compound, space group, system, method, calculated band gap Eg [eV]
9R-BaRuO₃, "R-3m, #166", -, AM05, 0.00
Zn₂HfO₄, "C2/m, #12", under biaxial strain of +0.5% in the (010) plane, hybrid DFT (HSE06), 4.52
Ca₄TaNbAs₆, "C2, #5", -, hybrid DFT (HSE06), 0.00
V₂Pt₃Pd, "Pmm2, #25", -, HSE12, 0.00